Calculated properties

Q: What does hybrid DFT (HSE06) give for a complex of a vanadium-on-Si substitution and a S-on-C substitution in 4H-silicon carbide (4H polytype, charge 0, spin 3/2, on the quasi-cubic site of C and the quasi-cubic site of Si, about Cs symmetry, nucleus: Si with 4 C at 1.82 to 1.91 Å, 3.14 Å from the atom with the most spin, mean of 2 alike) (remark: the isotropic part lacks core polarization)?
A: The ²⁹Si isotropic hf coupling (Axx + Ayy + Azz)/3 is -25.8 MHz and the silicon-29 dipolar hyperfine coupling constant (A∥ − A_iso)/2 is -0.81 MHz.

Task: estimate the PBEsol on HSE06 geometries result for a vanadium interstitial in zinc-blende Si₀.₅Ge₀.₅ (space group F-43m) (an ordered alloy, charge +1, spin 2, about Td symmetry, nucleus: Si with 4 Ge at 2.40 Å, 6.06 Å from the atom with the most spin, mean of 12 alike) (remark: the ground state is unsure; not a gapped ground state in this method; the isotropic part lacks core polarization).
Answer: ²⁹Si isotropic hf coupling (Axx + Ayy + Azz)/3 -2.60 MHz and silicon-29 dipolar hyperfine coupling constant (A∥ − A_iso)/2 -0.19 MHz

Q: What does PBEsol on HSE06 geometries give for a Nb-on-Si substitution in beta-silicon nitride (space group P6₃/m) (charge 0, spin 1/2, about Cs symmetry, nucleus: Si with 4 N at 1.69 to 1.74 Å, 3.03 Å from the atom with the most spin, mean of 2 alike) (remark: the isotropic part lacks core polarization)?
A: The ²⁹Si isotropic hf coupling (Axx + Ayy + Azz)/3 is -42.5 MHz and the silicon-29 dipolar hyperfine coupling constant (A∥ − A_iso)/2 is -2.52 MHz.

Task: estimate the DD-PBE0 on HSE06 geometries result for S on O's site next to a vacancy of Si in alpha-quartz SiO2 (space group P3221) (charge +1, spin 1/2, about C1 symmetry, nucleus: Si with 4 O at 1.59 to 1.64 Å, 2.99 Å from the atom with the most spin) (remark: this charge is never the stable one; the isotropic part lacks core polarization).
Answer: ²⁹Si isotropic hf coupling (Axx + Ayy + Azz)/3 17.8 MHz and silicon-29 dipolar hyperfine coupling constant (A∥ − A_iso)/2 -1.49 MHz

Q: What does PBEsol on HSE06 geometries give for interstitial Cu in diamond cubic Si (space group Fd-3m) (charge 0, spin 1/2, about Td symmetry, nucleus: Si with 4 Si at 2.36 to 2.39 Å and 1 Cu at 2.42 Å, 2.42 Å from the atom with the most spin, mean of 4 alike) (remark: probably depends on the cell's size; the isotropic part lacks core polarization)?
A: The ²⁹Si isotropic hf coupling (Axx + Ayy + Azz)/3 is -27.3 MHz and the silicon-29 dipolar hyperfine coupling constant (A∥ − A_iso)/2 is 0.07 MHz.

Task: estimate the PBEsol on HSE06 geometries result for a Si–Si defect pair (Si(Al)–Si(Al)) in α-alumina (charge +1, spin 1/2, about C1 symmetry, nucleus: Si with 3 O at 1.70 to 1.73 Å, part of the defect and with the most spin) (remark: this charge is never the stable one; the isotropic part lacks core polarization).
Answer: ²⁹Si isotropic hf coupling (Axx + Ayy + Azz)/3 -2216 MHz and silicon-29 dipolar hyperfine coupling constant (A∥ − A_iso)/2 -40.6 MHz

Q: What does PBEsol on HSE06 geometries give for an Al–Al defect pair (Al(Si)–Al(Si)) in disilicon dinitride oxide (space group Cmc2₁) (charge 0, spin 1, about C1 symmetry, nucleus: Si with 1 O at 1.61 Å and 3 N at 1.70 to 1.76 Å, 4.35 Å from the atom with the most spin) (remark: the isotropic part lacks core polarization)?
A: The ²⁹Si isotropic hf coupling (Axx + Ayy + Azz)/3 is 8.37 MHz and the silicon-29 dipolar hyperfine coupling constant (A∥ − A_iso)/2 is -0.13 MHz.

Q: What does DD-PBE0 on HSE06 geometries give for a vacancy of O next to a vacancy of Si in ZrSiO4 (space group I41/amd) (charge -1, spin 1/2, about C1 symmetry, nucleus: Si with 4 O at 1.62 to 1.63 Å, 3.74 Å from the atom with the most spin) (remark: this charge is never the stable one; the isotropic part lacks core polarization)?
A: The ²⁹Si isotropic hf coupling (Axx + Ayy + Azz)/3 is -24.6 MHz and the silicon-29 dipolar hyperfine coupling constant (A∥ − A_iso)/2 is -2.74 MHz.

Task: estimate the hybrid DFT (HSE06) result for a vacancy–Si defect pair (V(C)–Si(C)) in diamond (carbon) (charge -1, spin 1/2, about C2h symmetry, nucleus: Si with 6 C at 1.95 to 1.98 Å, part of the defect, 1.98 Å from the atom with the most spin) (remark: the isotropic part lacks core polarization).
Answer: ²⁹Si isotropic hf coupling (Axx + Ayy + Azz)/3 86.8 MHz and silicon-29 dipolar hyperfine coupling constant (A∥ − A_iso)/2 -2.99 MHz

Task: estimate the PBEsol on HSE06 geometries result for Si on B's site next to a vacancy of N in h-BN (space group P63/mmc) (at the measured lattice, charge +1, spin 1/2, about C2 symmetry, nucleus: Si with 2 N at 1.71 Å, part of the defect, 2.21 Å from the atom with the most spin) (remark: the isotropic part lacks core polarization).
Answer: ²⁹Si isotropic hf coupling (Axx + Ayy + Azz)/3 59.6 MHz and silicon-29 dipolar hyperfine coupling constant (A∥ − A_iso)/2 -22.4 MHz

Q: What does PBEsol on HSE06 geometries give for a vacancy–Si defect pair (V(O)–Si(Hf)) in ferroelectric orthorhombic hafnium oxide (charge -1, spin 1/2, on the O site with 3 Hf at a mean 2.10 Å, about C1 symmetry, nucleus: Si with 2 O at 1.74 to 1.75 Å, part of the defect and with the most spin) (remark: the electron may be partly the host's own; the isotropic part lacks core polarization)?
A: The ²⁹Si isotropic hf coupling (Axx + Ayy + Azz)/3 is -622 MHz and the silicon-29 dipolar hyperfine coupling constant (A∥ − A_iso)/2 is -52.3 MHz.